DFT results

With B2GP-PLYP-D3(BJ)//ωB97X-D3(BJ), we obtain for the gas-phase ion-pair formation e⁻ + GaMe(NHtBu) → GaMe⁺ + NHtBu⁻ + e⁻ (remark: not checked against measurements) a thermochemical threshold energy at 0 K of 8.98 eV.